Simulation summary

* Pb2Ta2O7 (Cmc21): HSE06 theoretical band gap 3.95 eV
* Li5MgNi2ScIrO10 (C2): r2SCAN theoretical band gap 0.26 eV
* Cu3MoO3 (Pmma): r2SCAN theoretical band gap 0.00 eV
* Li2PoS3 (C2/c): r2SCANh theoretical band gap 2.53 eV
* Fe4SnSe3S2 (P4/nmm): r2SCAN+rVV10 theoretical band gap 0.00 eV
* Sc3MoN5 (R-3m): r2SCAN theoretical band gap 1.00 eV
* Be2Sb2O7 (P-1): r2SCAN theoretical band gap 3.15 eV
* LiInPo2 (P-4m2): r2SCAN+rVV10 theoretical band gap 0.45 eV
* Ba2La4Al3Ti2WO18 (P1): HSE06 theoretical band gap 1.03 eV
* MgFeGeVO6 (P1): r2SCAN+U theoretical band gap 1.10 eV
* Na3Ni7Al6O24 (Amm2): HSE06 theoretical band gap 2.38 eV
* ScIn5Al6O18 (Pmc2_1): HSE06 theoretical band gap 4.42 eV